Computed values

r2SCAN+rVV10 gives Ce-doped polar orthorhombic ZrO2 (Pca2₁) with Ce on 6.25% of cation sites ((001) film at -2% biaxial strain, one quasi-random Zr30Ce2O64 cell, single domain, axis 1 the long one and 3 along the polarization as counted from fluorite) (remark: not checked against measurements) an elastic stiffness constant C11 of 430 GPa, an elastic stiffness constant C22 of 387 GPa, an elastic stiffness constant C33 of 400 GPa, an elastic stiffness constant C23 of 148 GPa, an elastic stiffness constant C13 of 139 GPa and an elastic stiffness constant C12 of 195 GPa.